HfVInC [P-3m1]
functional: PBEsol
bulk modulus: 144 GPa

Ca2PtAuN [P4/mmm, no. 123]
functional: SevenNet-l3i5 (machine-learned potential)
bulk modulus: 73 GPa

Cs2MnI5Br [I4mm]
functional: PBEsol
bulk modulus: 11 GPa

WTi5C3N3 [P4mm, no. 99]
functional: PBEsol
bulk modulus: 304 GPa

KGeP [P3m1, no. 156]
functional: PBEsol
bulk modulus: 38 GPa

NbWHfC3 [P3m1, no. 156]
functional: HSE06
bulk modulus: 220 GPa

CaSnTe2 [R-3m, no. 166]
functional: PBEsol
bulk modulus: 43 GPa

Be4Te3S [Pm, no. 6]
functional: MACE-MPA-0+D3(BJ) (machine-learned potential)
bulk modulus: 35 GPa

SbP3O4F4 [P1, no. 1]
functional: HSE06+D3(BJ)
bulk modulus: 15 GPa

Cs2AgAuTiS4 [C222]
functional: PBEsol
bulk modulus: 31 GPa

W4Nb3 [R-3m]
functional: PET-OMAD-S (machine-learned potential)
bulk modulus: 226 GPa

KGeO6I [P312, no. 149]
functional: PBEsol+D3(BJ)
bulk modulus: 64 GPa

ZrZn3 [Pm-3m, no. 221]
functional: PBEsol
bulk modulus: 109 GPa

InAlPSb [P-4m2]
functional: r2SCAN
bulk modulus: 62 GPa

Ti2TaWN2 [P4mm, no. 99]
functional: PBEsol
bulk modulus: 238 GPa

AgHg2InSeS3 [Cm, no. 8]
functional: PBEsol
bulk modulus: 53 GPa

CrMo2Rh6Pt3 [C2/m, no. 12]
functional: PBEsol
bulk modulus: 286 GPa

Sr2Sn4Sb3As [Cm]
functional: PBEsol
bulk modulus: 42 GPa

NbRh5 [Cmmm, no. 65]
functional: PET-OMAD-S (machine-learned potential)
bulk modulus: 268 GPa

LaGaF6 [Fm-3m]
functional: PBEsol
bulk modulus: 84 GPa

Ti2VC2Si [P3m1, no. 156]
functional: PBEsol
bulk modulus: 211 GPa

MgY3GaSi [I4/mmm, no. 139]
functional: PET-OMAD-S (machine-learned potential)
bulk modulus: 57 GPa

TlGa3Al2P6 [P3m1]
functional: MACE-MPA-0 (machine-learned potential)
bulk modulus: 80 GPa

Mg2CdZn3Te6 [P3m1]
functional: MACE-MPA-0+D3(BJ) (machine-learned potential)
bulk modulus: 46 GPa

LaYTa2O8 [P2, no. 3]
functional: PBEsol
bulk modulus: 149 GPa

Nb2Mo [I4/mmm, no. 139]
functional: PBEsol
bulk modulus: 211 GPa

TiGeN2O [Cc, no. 9]
functional: HSE06
bulk modulus: 101 GPa

HgCdSSe [Pmm2, no. 25]
functional: r2SCAN
bulk modulus: 55 GPa

Hg3Sb2Cl2 [P-1, no. 2]
functional: rVV10
bulk modulus: 16 GPa

HfVGa [Imma]
functional: PET-MAD-S 1.6 (machine-learned potential)
bulk modulus: 118 GPa

CdHfN2 [R-3m, no. 166]
functional: LDA
bulk modulus: 212 GPa

ZrNi2Al [P6_3/mmc, no. 194]
functional: MACE-MPA-0 (machine-learned potential)
bulk modulus: 151 GPa